DFT results

Calculations on double perovskite Ba2LuRuO6 (started as Fm-3m) with PBEsol+DMFT yield a largest lasting moment of a d shell in the paramagnet of 2.349 μB and a largest instantaneous moment of a d shell of 2.665 μB.

With DFT (r2SCAN), we obtain for TaW4Cr4 (space group I4/mmm) (at 6 GPa) a volume of 13.9 Å³ per atom.